Compound	Space group	Case	Theory	Strain energy [meV/atom]	Mean biaxial stress (tension positive) [GPa]
CdZnO2	Cm	-1% biaxial strain in the (001) plane	PBEsol	0.942	-1.081